Formula & System & Method & Remark & Result \\
\hline
HF$_{2}$⁻ attack on a Ge(OH)$_{3}$-SnH$_{3}$ cluster representing GeSn with Ge–Sn bond rupture in aqueous medium & 3 further explicit waters, etchant at 1 mol/L, associative path & ωB97M-V/C-PCM//B3LYP-D4 & this method missed its lab check & Gibbs free energy change ΔG from the free reactants to the 3rd intermediate (bond broken, central atom bearing a new group) at 25 °C 77.7 kJ mol⁻¹; Gibbs free energy of the fourth transition state (2 H transfers) relative to the separated reactants at 25 °C 82.6 kJ mol⁻¹; ΔG(separated reactants → product complex) at 25 °C -8.5 kJ mol⁻¹ \\
HF$_{2}$⁻ attack on a SiF$_{3}$-GeH$_{3}$ cluster representing SiGe with Si–Ge bond rupture in aqueous medium & 3 further explicit waters, etchant at 1 mol/L, associative path & ωB97M-V/C-PCM//B3LYP-D4 & this method missed its lab check & Gibbs free energy change ΔG from the free reactants to the 3rd intermediate (bond broken, central atom bearing a new group) at 25 °C -2.6 kJ mol⁻¹; Gibbs free energy of the fourth transition state (2 H transfers) relative to the separated reactants at 25 °C 4.8 kJ mol⁻¹ \\
aqueous reaction Si(NHSiH$_{3}$)F$_{2}$-NHSiH$_{3}$ + HF$_{2}$⁻ (Si–N scission, SiN_x cluster model) & 3 further explicit waters, etchant at 1 mol/L, associative path & PBE0-D3(BJ)/SMD//B3LYP-D4 & this method missed its lab check & Gibbs free energy of the third intermediate (adduct) relative to the separated reactants at 25 °C -16.8 kJ mol⁻¹; free energy of the adduct INT4 relative to the isolated reactants at 25 °C -20.4 kJ mol⁻¹; relative Gibbs energy of TS4 (Si-N bond breaking, 25 °C, separated reactants set to zero) -7.7 kJ mol⁻¹; ΔG(separated reactants → product complex) at 25 °C -53.4 kJ mol⁻¹ \\
Sn-O bond scission by aqueous HF$_{2}$⁻ in Sn(OH)$_{3}$-OSi(OH)$_{3}$ (a model cluster for Sn silicate) & 3 further explicit waters, etchant at 1 mol/L, a path on which the metal first binds the new group & r²SCAN-D4/SMD//B3LYP-D4 & this method missed its lab check; includes the metal's uptake of water; the metal may hold too few waters; forms with a further bridge, which can be much lower, were left out & ΔG(separated reactants → Int3, 25 °C) with the bond unbroken and a new metal-bound group other than H₂O -91.9 kJ mol⁻¹; relative Gibbs energy of TS4 (Sn-O bond breaking, 25 °C, separated reactants set to zero) -62.4 kJ mol⁻¹; ΔG(separated reactants → product complex) at 25 °C -100.3 kJ mol⁻¹ \\
NH$_{3}$-assisted In-As hydrolysis step in aqueous etching of InAs (modeled by the In(OH)$_{2}$(H$_{2}$O)-AsH$_{2}$ cluster) & 3 further explicit waters, etchant at 1 mol/L, a path on which the metal first binds the new group & ωB97M-V/SMD//B3LYP-D4 & this method missed its lab check; includes the metal's uptake of water; the metal may hold too few waters & Gibbs energy of the third intermediate relative to the separated reactants (with the bond whole and no new group other than water on the metal, 25 °C) 44.5 kJ/mol; ΔG(separated reactants → product complex) at 25 °C 36.9 kJ mol⁻¹ \\
Si-N bond scission by aqueous H$_{3}$PO$_{4}$ in Si(OH)$_{3}$-NHSiF$_{3}$ (a model cluster for Si3N4) & 3 further explicit waters, etchant at 1 mol/L, associative path & r²SCAN-D4/SMD//B3LYP-D4 & this method missed its lab check & Gibbs free energy of the third intermediate (adduct) relative to the separated reactants at 25 °C 51.3 kJ mol⁻¹; Gibbs energy of the fourth transition state relative to the separated reactants (Si-N breaks and 2 H transfers, 25 °C) 52.4 kJ/mol; ΔG(separated reactants → product complex) at 25 °C -20.5 kJ mol⁻¹ \\
the aqueous cleavage of the Si-O bond of SiF3-OGe(OH)3 (a cluster model of SiGe's oxide) by OH⁻ & 3 further explicit waters, etchant at 1 mol/L, associative path & PBE0-D3(BJ)/SMD//B3LYP-D4 & this method missed its lab check & Gibbs free energy of the third intermediate (adduct) relative to the separated reactants at 25 °C -31.0 kJ mol⁻¹; ΔG(separated reactants → product complex) at 25 °C -74.0 kJ mol⁻¹ \\
Ti–O bond cleavage in Ti(OH)$_{3}$-OTi(OH)$_{3}$ (a cluster model of TiO$_{2}$) by H$_{2}$O$_{2}$ in aqueous solution with the reagent's O–O bond left intact & 3 further explicit waters, etchant at 1 mol/L, a path on which the metal first binds the new group & ωB97M-V/C-PCM//B3LYP-D4 & this method missed its lab check; includes the metal's uptake of water; the metal may hold too few waters; forms with a further bridge, which can be much lower, were left out & ΔG(separated reactants → Int3, 25 °C) with the bond unbroken and a new metal-bound group other than H₂O -39.4 kJ mol⁻¹; ΔG‡ of TS4 (H transfer) measured from the separated reactants at 25 °C 23.6 kJ mol⁻¹; Gibbs energy of the fourth intermediate relative to the separated reactants (with the bond whole and a new group other than water on the metal, 25 °C) -5.6 kJ/mol; relative Gibbs energy of transition state 5 (Ti–O scission, 25 °C, separated reactants = 0) 22.1 kJ mol⁻¹; ΔG(separated reactants → product complex) at 25 °C 1.1 kJ mol⁻¹ \\
splitting of the Si–N linkage of Si(NH$_{2}$)$_{2}$(OH)-NHSiH$_{3}$ (a molecular model of silicon nitride) by a pair of HF molecules in aqueous media & 3 further explicit waters, etchant at 1 mol/L, its parts already together, associative path & r²SCAN-D4/SMD//B3LYP-D4 & this method missed its lab check & Gibbs free energy of the third intermediate (adduct) relative to the separated reactants at 25 °C -108.9 kJ mol⁻¹; free energy of the adduct INT4 relative to the isolated reactants at 25 °C -74.2 kJ mol⁻¹; G(TS5) − G(separated reactants) for H transfer at 25 °C -70.0 kJ mol⁻¹; relative Gibbs energy of intermediate 5 (adduct, 25 °C, separated reactants = 0) -69.0 kJ mol⁻¹; Gibbs energy of the sixth activated complex (Si-N cleavage) minus the summed Gibbs energies of the isolated reactants at 25 °C -58.5 kJ mol⁻¹; ΔG(separated reactants → product complex) at 25 °C -137.3 kJ mol⁻¹ \\
the aqueous cleavage of the Si-Si bond of SiHF2-SiH3 (a cluster model of silicon) by F⁻ & 3 further explicit waters, etchant at 1 mol/L, associative path & ωB97M-V/C-PCM//B3LYP-D4 & this method missed its lab check & Gibbs free energy change ΔG from the free reactants to the 3rd intermediate (bond broken, central atom bearing a new group) at 25 °C 20.7 kJ mol⁻¹; ΔG(separated reactants → product complex) at 25 °C -140.6 kJ mol⁻¹ \\
nucleophilic cleavage by F⁻ of the Si–N bond in the Si(OH)F$_{2}$-NHSiH$_{3}$ cluster model of Si3N4 in aqueous media & 3 further explicit waters, etchant at 1 mol/L, associative path & ωB97M-V/C-PCM//B3LYP-D4 & this method missed its lab check & Gibbs free energy of the third intermediate (adduct) relative to the separated reactants at 25 °C -12.1 kJ mol⁻¹; relative Gibbs energy of TS4 (Si-N bond breaking, 25 °C, separated reactants set to zero) 0.3 kJ mol⁻¹; ΔG(separated reactants → product complex) at 25 °C -36.5 kJ mol⁻¹ \\
H$_{2}$O$_{2}$-induced Hf–N bond breaking without O–O dissociation at an oxidized hafnium nitride surface in water (cluster model: Hf(OH)$_{3}$-NH$_{2}$) & 3 further explicit waters, etchant at 1 mol/L, a path on which the metal first binds the new group & ωB97M-V/SMD//B3LYP-D4 & this method missed its lab check; includes the metal's uptake of water; the metal may hold too few waters & ΔG(separated reactants → Int3, 25 °C) with the bond unbroken and a new metal-bound group other than H₂O -140.3 kJ mol⁻¹; relative Gibbs energy of TS4 (Hf-N bond breaking, 25 °C, separated reactants set to zero) -89.3 kJ mol⁻¹; ΔG(separated reactants → product complex) at 25 °C -121.8 kJ mol⁻¹ \\
the aqueous cleavage of the Si-N bond of Si(NHSiH3)2(OH)-NHSiH3 (a cluster model of silicon nitride) by water (helped by NH3) & 3 further explicit waters, etchant at 1 mol/L, associative path & ωB97M-V/C-PCM//B3LYP-D4 & this method missed its lab check & Gibbs free energy of the third intermediate (adduct) relative to the separated reactants at 25 °C 41.8 kJ mol⁻¹; ΔG(separated reactants → product complex) at 25 °C -7.3 kJ mol⁻¹ \\
H$_{3}$O⁺-mediated hydrolysis of the Si–O bond of the SiO_xN_y model cluster Si(NHSiH$_{3}$)$_{2}$(OH)-OSiH$_{3}$ in water & 3 further explicit waters, etchant at 1 mol/L, associative path & r²SCAN-D4/SMD//B3LYP-D4 & this method missed its lab check & Gibbs free energy of the third intermediate (adduct) relative to the separated reactants at 25 °C 29.3 kJ mol⁻¹; Gibbs free energy of the fourth transition state (2 H transfers) relative to the separated reactants at 25 °C 49.1 kJ mol⁻¹; free energy of the adduct INT4 relative to the isolated reactants at 25 °C 45.9 kJ mol⁻¹; relative Gibbs energy of transition state 5 (Si–O scission, 25 °C, separated reactants = 0) 58.6 kJ mol⁻¹; ΔG(separated reactants → product complex) at 25 °C 10.3 kJ mol⁻¹ \\
the aqueous cleavage of the Si-O bond of Si(OH)2F-OSi(OH)3 (a cluster model of SiO2) by water (helped by NH4⁺) & 3 further explicit waters, etchant at 1 mol/L, associative path & ωB97M-V/SMD//B3LYP-D4 & this method missed its lab check & Gibbs free energy of the third intermediate (adduct) relative to the separated reactants at 25 °C 56.6 kJ mol⁻¹; ΔG(separated reactants → product complex) at 25 °C 29.8 kJ mol⁻¹ \\
OH⁻ attack on a GeCl$_{3}$-OGeH$_{3}$ cluster representing GeO$_{2}$ with Ge–O bond rupture in aqueous medium & 3 further explicit waters, etchant at 1 mol/L, associative path & PBE0-D3(BJ)/SMD//B3LYP-D4 & this method missed its lab check & Gibbs free energy of the third intermediate (adduct) relative to the separated reactants at 25 °C -36.8 kJ mol⁻¹; relative Gibbs energy of TS4 (Ge-O bond breaking, 25 °C, separated reactants set to zero) -25.5 kJ mol⁻¹; ΔG(separated reactants → product complex) at 25 °C -52.0 kJ mol⁻¹ \\
Si-N bond scission by aqueous H$_{3}$PO$_{4}$ in Si(NH$_{2}$)$_{3}$-NHSiF$_{3}$ (a model cluster for Si3N4) & 3 further explicit waters, etchant at 1 mol/L, associative path & PBE0-D3(BJ)/SMD//B3LYP-D4 & this method missed its lab check & Gibbs free energy of the third intermediate (adduct) relative to the separated reactants at 25 °C -13.5 kJ mol⁻¹; relative Gibbs energy of TS4 (Si-N bond breaking, 25 °C, separated reactants set to zero) -10.3 kJ mol⁻¹; ΔG(separated reactants → product complex) at 25 °C -56.5 kJ mol⁻¹ \\
the aqueous oxidation of the Ge-Si bond of Ge(OH)3-SiH3 (a cluster model of SiGe) by H2O2 & 3 further explicit waters, etchant at 1 mol/L, multistep oxidation & LC-ωPBE-D3(BJ)/SMD//B3LYP-D4 & this method missed its lab check & Gibbs energy of the third intermediate relative to the separated reactants (with the bond broken and nothing in its place, 25 °C) 52.4 kJ/mol; Gibbs energy of the fourth intermediate relative to the separated reactants (with the bond broken and nothing in its place, 25 °C) 6.4 kJ/mol; Gibbs energy of the fifth transition state relative to the separated reactants (Ge-O forms, O-O breaks and H transfer, 25 °C) 118.6 kJ/mol; ΔG(separated reactants → product complex) at 25 °C -421.0 kJ mol⁻¹ \\
aqueous cleavage of the Si-N bond of Si(NH2)3-N(SiH3)2 (a cluster model of silicon nitride) by NH2OH (by its O) & 3 further explicit waters, etchant at 1 mol/L, associative path & PBE0-D3(BJ)/SMD//B3LYP-D4 & this method missed its lab check & Gibbs free energy of the third intermediate (adduct) relative to the separated reactants at 25 °C -0.3 kJ mol⁻¹; relative Gibbs energy of TS4 (Si-N bond breaking, 25 °C, separated reactants set to zero) 64.2 kJ mol⁻¹; ΔG(separated reactants → product complex) at 25 °C -21.9 kJ mol⁻¹ \\
Si–N bond scission by aqueous HF/H$_{3}$PO$_{4}$ in the SiN_x model cluster Si(NHSiH$_{3}$)$_{2}$F-NHSiH$_{3}$ & 3 further explicit waters, etchant at 1 mol/L, its parts already together, associative path & LC-ωPBE-D3(BJ)/SMD//B3LYP-D4 & this method missed its lab check & Gibbs free energy of the third intermediate (adduct) relative to the separated reactants at 25 °C -23.7 kJ mol⁻¹; Gibbs free energy of the fourth transition state (2 H transfers) relative to the separated reactants at 25 °C -18.5 kJ mol⁻¹; free energy of the adduct INT4 relative to the isolated reactants at 25 °C -53.9 kJ mol⁻¹; relative Gibbs energy of transition state 5 (Si–N scission, 25 °C, separated reactants = 0) -9.8 kJ mol⁻¹; ΔG(separated reactants → product complex) at 25 °C -46.4 kJ mol⁻¹ \\
cleavage of the Si–N bond in the silicon nitride model cluster Si(NH$_{2}$)$_{3}$-N(SiH$_{3}$)$_{2}$ by aqueous HF$_{2}$⁻ in the presence of NH$_{4}$⁺ & 3 further explicit waters, etchant at 1 mol/L, its parts already together, associative path & ωB97M-V/C-PCM//B3LYP-D4 & this method missed its lab check & Gibbs free energy of the third intermediate (adduct) relative to the separated reactants at 25 °C -45.5 kJ mol⁻¹; Gibbs free energy of TS4 (Si–N cleavage and H transfer) relative to the separated reactants at 25 °C 36.0 kJ mol⁻¹; ΔG(separated reactants → product complex) at 25 °C -64.2 kJ mol⁻¹ \\
nucleophilic cleavage by F⁻ of the Si–N bond in the Si(OH)$_{3}$-NH$_{2}$ cluster model of Si3N4 in aqueous media & 4 further explicit waters, etchant at 1 mol/L, associative path & DLPNO-CCSD(T)/CBS//B3LYP-D4 plus ωB97M-V/SMD solvation & this method missed its lab check & Gibbs free energy of the third intermediate (adduct) relative to the separated reactants at 25 °C 4.7 kJ mol⁻¹; relative Gibbs energy of TS4 (Si-N bond breaking, 25 °C, separated reactants set to zero) 10.7 kJ mol⁻¹; ΔG(separated reactants → product complex) at 25 °C -31.2 kJ mol⁻¹ \\
HF$_{2}$⁻ attack on a Si(OH)F$_{2}$-OSiH$_{3}$ cluster representing SiO$_{2}$ with Si–O bond rupture in aqueous medium & 2 further explicit waters, etchant at 1 mol/L, associative path & PBE0-D3(BJ)/SMD//B3LYP-D4 & this method missed its lab check & Gibbs free energy of the third intermediate (adduct) relative to the separated reactants at 25 °C 8.0 kJ mol⁻¹; relative Gibbs energy of TS4 (Si-O bond breaking, 25 °C, separated reactants set to zero) 10.8 kJ mol⁻¹; ΔG(separated reactants → product complex) at 25 °C -12.8 kJ mol⁻¹ \\
the aqueous cleavage of the Si-O bond of Si(OSiH3)2F-OSiH3 (a cluster model of SiO2) by F⁻ & 3 further explicit waters, etchant at 1 mol/L, associative path & LC-ωPBE-D3(BJ)/SMD//B3LYP-D4 & this method missed its lab check & Gibbs free energy of the third intermediate (adduct) relative to the separated reactants at 25 °C 64.9 kJ mol⁻¹; relative Gibbs energy of TS4 (Si-O bond breaking, 25 °C, separated reactants set to zero) 68.5 kJ mol⁻¹; ΔG(separated reactants → product complex) at 25 °C 23.9 kJ mol⁻¹ \\
H2NCH2CH2NH2-assisted aqueous reaction Si(NH$_{2}$)$_{2}$F-NHSiH$_{3}$ + H2O (Si–N cleavage, silicon nitride cluster model) & 3 further explicit waters, etchant at 1 mol/L, associative path & ωB97M-V/C-PCM//B3LYP-D4 & this method missed its lab check & Gibbs free energy of the third intermediate (adduct) relative to the separated reactants at 25 °C 22.9 kJ mol⁻¹; ΔG(separated reactants → product complex) at 25 °C -37.3 kJ mol⁻¹ \\
HF$_{2}$⁻ attack on a ZrF$_{3}$-OZr(OH)$_{3}$ cluster representing ZrO$_{2}$ with Zr–O bond rupture in aqueous medium & 3 further explicit waters, etchant at 1 mol/L, a path on which the metal first binds the new group & PBE0-D3(BJ)/SMD//B3LYP-D4 & this method missed its lab check; includes the metal's uptake of water; the metal may hold too few waters; forms with a further bridge, which can be much lower, were left out & ΔG(separated reactants → Int3, 25 °C) with the bond unbroken and a new metal-bound group other than H₂O -144.3 kJ mol⁻¹; relative Gibbs energy of TS4 (Zr-O bond breaking, 25 °C, separated reactants set to zero) -93.8 kJ mol⁻¹; ΔG(separated reactants → product complex) at 25 °C -131.7 kJ mol⁻¹ \\
breaking of the Ge-O bond in a cluster model of SiGe oxide, Ge(OH)$_{3}$-OSiH$_{3}$, on reaction with NH$_{3}$ in the aqueous phase & 3 further explicit waters, etchant at 1 mol/L, associative path & PBE0-D3(BJ)/SMD//B3LYP-D4 & this method missed its lab check & Gibbs free energy of the third intermediate (adduct) relative to the separated reactants at 25 °C 56.8 kJ mol⁻¹; ΔG(separated reactants → product complex) at 25 °C 19.4 kJ mol⁻¹ \\
MoO$_{2}$(OH)-OMoO$_{2}$OH + 2 HF reaction (aqueous, Mo-O cleavage, MoO$_{3}$ cluster model) & 3 further explicit waters, etchant at 1 mol/L, its parts already together, a path on which the metal first binds the new group & ωB97M-V/SMD//B3LYP-D4 & this method missed its lab check; includes the metal's uptake of water; the metal may hold too few waters; forms with a further bridge, which can be much lower, were left out & ΔG(separated reactants → Int3, 25 °C) with the bond unbroken and a new metal-bound group other than H₂O -21.9 kJ mol⁻¹; ΔG(separated reactants → product complex) at 25 °C 7.0 kJ mol⁻¹ \\
Si-Si bond-breaking attack of HF$_{2}$⁻(aq) on the SiH$_{2}$(OH)-SiF$_{3}$ cluster model of silicon & 3 further explicit waters, etchant at 1 mol/L, associative path & PBE0-D3(BJ)/SMD//B3LYP-D4 & this method missed its lab check & Gibbs free energy change ΔG from the free reactants to the 3rd intermediate (bond broken, central atom bearing a new group) at 25 °C 18.4 kJ mol⁻¹; ΔG(separated reactants → product complex) at 25 °C -90.0 kJ mol⁻¹ \\
the aqueous cleavage of the Si-Sn bond of Si(OH)3-SnH3 (a cluster model of SiGeSn) by water & 3 further explicit waters, in pure water, associative path & LC-ωPBE-D3(BJ)/SMD//B3LYP-D4 & this method missed its lab check & Gibbs free energy change ΔG from the free reactants to the 3rd intermediate (bond broken, central atom bearing a new group) at 25 °C 67.9 kJ mol⁻¹; Gibbs free energy of TS4 (Si–O cleavage and H transfer) relative to the separated reactants at 25 °C 82.1 kJ mol⁻¹; Gibbs energy of the fourth intermediate relative to the separated reactants (with the bond broken and a new group on the center, 25 °C) 35.5 kJ/mol; G(TS5) − G(separated reactants) for H transfer at 25 °C 32.3 kJ mol⁻¹; ΔG(separated reactants → product complex) at 25 °C -73.5 kJ mol⁻¹ \\
Ge–O bond cleavage in GeCl$_{3}$-OGeH$_{3}$ (a cluster model of GeO$_{2}$) by H$_{2}$O$_{2}$ in aqueous solution with the reagent's O–O bond left intact & 3 further explicit waters, etchant at 1 mol/L, associative path & r²SCAN-D4/SMD//B3LYP-D4 & this method missed its lab check & Gibbs free energy of the third intermediate (adduct) relative to the separated reactants at 25 °C 32.0 kJ mol⁻¹; ΔG‡ of TS4 measured from the separated reactants (Ge–O bond-forming step, 25 °C) 41.3 kJ mol⁻¹; free energy of the adduct INT4 relative to the isolated reactants at 25 °C 27.7 kJ mol⁻¹; relative Gibbs energy of intermediate 5 (adduct, 25 °C, separated reactants = 0) 37.7 kJ mol⁻¹; free energy of the sixth intermediate, an adduct, with respect to the isolated reactants at 25 °C 22.2 kJ mol⁻¹; Gibbs energy of the seventh transition state relative to the separated reactants (Ge-O breaks, 25 °C) 42.7 kJ/mol \\
aqueous cleavage of the Si-N bond of Si(NHSiH3)3-NH2 (a cluster model of silicon nitride) by HO2⁻ (keeping its O-O bond) & 3 further explicit waters, etchant at 1 mol/L, associative path & LC-ωPBE-D3(BJ)/SMD//B3LYP-D4 & this method missed its lab check & Gibbs free energy of the third intermediate (adduct) relative to the separated reactants at 25 °C 30.5 kJ mol⁻¹; relative Gibbs energy of TS4 (Si-N bond breaking, 25 °C, separated reactants set to zero) 42.0 kJ mol⁻¹; ΔG(separated reactants → product complex) at 25 °C -19.0 kJ mol⁻¹ \\